Calculated properties

Task: estimate the PBEsol on rescaled r²SCAN geometries result for the Ag-O pair (Ag on Mo's site and interstitial O) in Mo [Im-3m] (108-site supercell, 2.61 Å apart, sharing 2 host neighbours, O beside 5 Mo) (remark: not checked against measurements; the interaction reaches far, so further shells and periodic images may matter).
Answer: binding energy Eb (positive values indicate an attractive interaction) 0.589 eV